Ho$_2$Rh$_3$Sn$_5$ (space group Cmc2$_1$) was studied in DFT (r2SCAN), where its NN Rh–Sn separation equals 2.61 Å, its NN Ho–Rh separation equals 2.82 Å and its NN Ho–Sn separation equals 3.12 Å.

C$_2$H$_8$Li$_2$N$_8$O$_8$ (space group C2/c) was studied in r2SCAN+rVV10, where its NN O–H separation equals 0.97 Å, its NN O–N separation equals 1.25 Å, its distance between nearest nitrogen atoms equals 1.28 Å, its NN C–N separation equals 1.34 Å and its NN Li–O separation equals 2.02 Å.